TASK predicts that interstitial H near the interface of SiO2 on the polar faces of Al0.25Ga0.75N (2.4 Å into the amorphous SiO2 from interface 1, the metal face, (0001), of Al0.25Ga0.75N against SiO2, bonded to 1 O at charge +1, bonded to 1 Al + 1 Si at charge -1) (remark: one site in one model; a metastable level in HSE06; the H stays a proton, with its electrons on the stack's own atoms; its depth differs with its charge; the same calculation in HSE06 missed its lab check) has a thermodynamic charge-state transition energy (0/-1) from the valence band top of Al$_{0.25}$Ga$_{0.75}$N of 0.70 eV.